fluorinated bixbyite Y₂O₃(111) slab with a bridging F surface density of 3.1 nm⁻², etch step HBr(g) → Br (on 3 Y) + H (on 1 O) (HBr splitting its H-Br bond, starting over Y and O), simulation cell of 1.94 nm² / HSE06-D3(BJ)//r²SCAN+rVV10 (remark: not checked against measurements) / reaction energy (from the separated reactants to the product) -3.00 eV
reaction Al(CH3CH(CH2)CH3)2(CH2CHCH2)* → Al(CH3CH(CH2)CH3)2* + CH2CHCH2* on Al/Rh-terminated RhAl(110) / r²SCAN+rVV10//rev-vdW-DF2 (remark: this method puts whole depositions too far uphill; a bond is so stretched that an adsorbate may be little more than its pieces) / reaction energy (each species adsorbed separately) -0.52 eV
decomposition of chemisorbed or physisorbed SiCl₂F₂ to surface-bound SiClF₂ and Cl on Ni/Si-terminated NiSi(111) / optB88-vdW//rev-vdW-DF2 (remark: not checked against measurements) / reaction energy (each species adsorbed separately) -1.36 eV
reaction NiCp(NO)* + H* → Ni(NO)* + CpH* on Si-terminated NiSi2(111) / rev-vdW-DF2 (remark: this method puts whole depositions too far uphill) / reaction energy (each species adsorbed separately) -0.34 eV
reaction Ni(tmeda)(C2H5)Cl* + H* → Ni(tmeda)Cl* + C2H6* on Al/Ni-terminated NiAl(110), tmeda: tetramethylethylenediamine / optB88-vdW//rev-vdW-DF2 (remark: this method puts whole depositions too far uphill) / reaction energy (each species adsorbed separately) -1.48 eV
loss of one H atom from adsorbed CH₃OH to the surface, forming CH₂OH* and H*, on Si-terminated TaSi₂(10-12) / rev-vdW-DF2 (remark: not checked against measurements) / reaction energy (each species adsorbed separately) -0.32 eV
CHC* → CH* + C* on Si-terminated tetragonal WSi₂(112) / RPBE//rev-vdW-DF2 (remark: not checked against measurements; the surface itself rearranges) / reaction energy (each species adsorbed separately) 0.52 eV
the reaction CH4* → CH3* + H* on Al/Co-terminated CoAl(110) / optB88-vdW//rev-vdW-DF2 (remark: not checked against measurements) / reaction energy (each species adsorbed separately) -0.29 eV
HCO(ads) → CO(ads) + H(ads) on Si-terminated RhSi(011) (MnP type, axes b < a < c) / optB88-vdW//rev-vdW-DF2 (remark: not checked against measurements) / reaction energy (each species adsorbed separately) -0.27 eV
Nb(110) whose terrace holds 4.9 Cl atoms per nm², etch step *NbCl2 + *Cl → NbCl3(g) (the Nb is an adatom, and takes Cl from the terrace), surface area of 1.23 nm² per cell / RPBE//r²SCAN+rVV10 (remark: not checked against measurements) / reaction energy (to the adsorbed products, before desorption) 0.20 eV
surface reaction SiH₄(ads) + Br(ads) → SiH₃(ads) + HBr(ads) on Si-terminated C49 TiSi₂(021) (a < c < b setting) / r²SCAN+rVV10//rev-vdW-DF2 (remark: not checked against measurements) / reaction energy (each species adsorbed separately) 0.61 eV
amorphous Ta2O5 with 4.7 OH per nm², reaction pyridine → C5H5N(H)* (in which the surface's O-H bond parts, with what it took from the surface in brackets), 1.27 nm² cell / r²SCAN+rVV10 (remark: not checked against measurements; one patch of a glass that a learned potential made; the product isn't quite the equation's; the slab has a lower form) / reaction energy (from the separated reactants to the adsorbed products) -1.20 eV